Crystal, System, Functional, Remark, E_des of the gaseous product [eV]
"OH-terminated SiO2(101) (α-cristobalite, single silanols, 4.9 OH nm⁻²)", "etch step (*O)3SiF + HF(g) + H2O(g) → (*O)2SiF2 + *OH + H2O(g) (HF breaking the Si-O back bond, with H2O as the proton's relay; biaxially strained by -4%), 1.50 nm² cell", HSE06-D3(BJ)//r²SCAN+rVV10 with a ωB97M-V cluster correction, not checked against measurements; a better way to the gas may need less, 0.35
β-Si3N4(0001) with 6.0 × 10¹⁴ NH2/cm² and 6.0 × 10¹⁴ NH/cm², "etch step (*N)2(*NH)Si(OH) + H2O(g) + H2O(g) → (*N)(*NH)Si(OH)2 + *NH + H2O(g) (H2O breaking the Si-N back bond (to *N), with a second H2O as the proton's relay), 1.50 nm² cell", RPBE//r²SCAN+rVV10, not checked against measurements; a better way to the gas may need less, 0.05